Q: What does r2SCAN give for B1 S9 Zn8 (space group Cm, no. 8) (close pair)?
A: The calculated largest energy gap near the Fermi level is 2.468 eV and the calculated energy gap between occupied and unoccupied states is 0.024 eV.

Q: What does r2SCAN+rVV10 give for the point defect Nb_{Ge} in orthorhombic germanium selenide (12.5% Nb) (remark: doubtful: the moment doesn't fit the electron count, so bands are partly filled on this k-mesh)?
A: The net spin magnetic moment per cell is 0.759 μ_B and the maximum site-projected spin moment is 0.551 μ_B.

Q: What does r2SCAN give for a (001)-oriented surface of Al1 Ca2 Ga1 Ir2 (space group C2/c, no. 15) (4.2 Å film)?
A: The specific surface energy is 1.11 J m-2.

Task: estimate the HSE03 result for Au1 Pd2 Zn1 (space group Fm-3m, no. 225).
Answer: calculated electronic band gap 0.00 eV

Q: What does BEEF-vdW give for Ca3 Pd2 Sn3 (space group C2/m, no. 12)?
A: The density of electronic states g(E) within roughly 0.2 eV on either side of the Fermi level is 0.434 states/eV per atom.

Q: What does HSE06 give for the point defect O_{F} in scheelite-type lithium scandium tetrafluoride (1 in 16)?
A: The calculated energy gap between occupied and unoccupied states is 4.129 eV, the net spin magnetic moment per cell is 1 μ_B and the maximum site-projected spin moment is 0.835 μ_B.

Task: estimate the LDA result for Br6 Hf1 Ti1 (space group P-31m, no. 162).
Answer: density of electronic states g(E) within roughly 0.4 eV on either side of the Fermi level 0.612 states/eV per atom and degree of spin polarisation around EF 30.78 %

Q: What does HISS+SOC give for a (110)-oriented surface of As1 Na1 Sr1 (space group F-43m, no. 216) (15.1 Å film)?
A: The calculated minimum direct band gap is 1.830 eV.

Q: What does PET-OMat-S (machine-learned potential) give for the point defect Zn_{Cd} (next to 3 S and 3 Se) in Cd4 Pb1 S3 Se2 (space group C2/m, no. 12) (1 in 12)?
A: The substitution energy E_sub is 0.11 eV.

Q: What does LDA give for Al1 As1 In2 N2 (space group P3m1, no. 156)?
A: The density of electronic states g(E) within roughly 0.4 eV on either side of the Fermi level is 0.088 states/eV per atom.

Q: What does SOGGA give for manganese monoboride (MnB) (space group I41/amd, no. 141)?
A: The net spin magnetic moment per cell is 27.91 μ_B and the maximum site-projected spin moment is 1.825 μ_B.

Task: estimate the r2SCAN result for a (010)-oriented surface of Ir1 P1 Zr2 (space group P21/m, no. 11) (7.6 Å film).
Answer: mean NN distance 2.573 angstrom, film thickness (nucleus to nucleus) 5.783 angstrom and shortest interatomic distance d_min 2.476 angstrom

Task: estimate the LDA result for a (100)-oriented surface of Ge1 Nb1 Ni1 (space group Pnma, no. 62) (9.4 Å film) (remark: doubtful: it includes the strain energy of another functional's geometry).
Answer: specific surface energy 3.12 J m-2

Task: estimate the r2SCAN+rVV10 result for As substituting for Se (site 1 of 3) in Rb2Sb2SSe3 (space group P1) (1 in 12) (remark: doubtful: it includes the strain energy of another functional's geometry).
Answer: substitution energy E_sub 1.88 eV

Q: What does r2SCAN+SOC give for a (11-20)-oriented surface of Au1 Ga3 Sc2 (space group P3m1, no. 156) (4.3 Å film) (remark: doubtful)?
A: The density of electronic states g(E) within roughly 0.2 eV on either side of the Fermi level is 0.729 states/eV per atom.

Q: What does AM05 give for Cu1 Ga2 Sc2 (space group C2/m, no. 12) (remark: doubtful: it includes the strain energy of another functional's geometry)?
A: The formation enthalpy is -0.55 eV/atom.